First-principles data

[HISS] CoPd4Ni3 (11-20) surface (No. 156), 6.6 Å thick layer: D(E) averaged from about 0.2 eV below to about 0.2 eV above E_F = 0.195 states/eV per atom, spin polarization around the Fermi energy = -2.67 %, maximum local spin moment = 2.438 μB
[r2SCAN meta-GGA] MnP-type palladium monogermanide (110) surface, 4.5 Å thick layer (remark: doubtful: the average over energy may be far from the value at the Fermi level itself, and can even change the other way): D(E) averaged from about 0.2 eV below to about 0.2 eV above E_F = 0.395 states/eV per atom
[HSE06 hybrid DFT] ZrPd5Ag2 (100) surface (No. 139), 4.0 Å thick layer (remark: doubtful): D(E) averaged from about 0.2 eV below to about 0.2 eV above E_F = 0.247 states/eV per atom
[HSE06 hybrid DFT] FeRhCu2 (No. 119): D(E) averaged from about 0.2 eV below to about 0.2 eV above E_F = 0.306 states/eV per atom, spin polarization around the Fermi energy = -31.97 %, maximum local spin moment = 3.607 μB
[r2SCAN meta-GGA] Hf2Co3Ge (10-10) surface (No. 194), 12.9 Å thick layer: D(E) averaged from about 0.2 eV below to about 0.2 eV above E_F = 0.860 states/eV per atom
[optB88-vdW] Ti3Se4 (No. 12): D(E) averaged from about 0.2 eV below to about 0.2 eV above E_F = 0.917 states/eV per atom
[HSE12s] Nb2Co7, (001) film, around 12 angstroms thick, outermost cobalt swapped out for copper: D(E) averaged from about 0.2 eV below to about 0.2 eV above E_F = 0.353 states/eV per atom, spin polarization around the Fermi energy = 22.97 %, maximum local spin moment = 2.203 μB
[vdW-DF2] MgW4Ir5 (P4/mmm), (110) surface, 5.9 Å film (remark: doubtful): D(E) averaged from about 0.2 eV below to about 0.2 eV above E_F = 0.856 states/eV per atom
[MS0] Y3Ir2AgIn3 (P-62m) (remark: doubtful): D(E) averaged from about 0.2 eV below to about 0.2 eV above E_F = 0.575 states/eV per atom
[HSEsol] Co3AlSi5 (100) surface (No. 15), 11.4 Å thick layer: D(E) averaged from about 0.2 eV below to about 0.2 eV above E_F = 0.288 states/eV per atom
[HSE12s] BaYPt2P2 (No. 164): D(E) averaged from about 0.2 eV below to about 0.2 eV above E_F = 0.168 states/eV per atom
[TASK] SrPd2InSn (100) surface (No. 129), 7.0 Å thick layer: D(E) averaged from about 0.2 eV below to about 0.2 eV above E_F = 0.461 states/eV per atom